DFT results

compound & case & method & Bader charge of the Sc atom (as an adatom) [e] \\
\hline
unpassivated clean AlN(11$\bar{2}$0) surface & reaction Sc (adatom) + Al (top layer) → Sc (top layer) + Al (adatom) (incorporation of an adatom), lateral cell area of 1.07 nm² & r2SCAN+rVV10 & 0.87 \\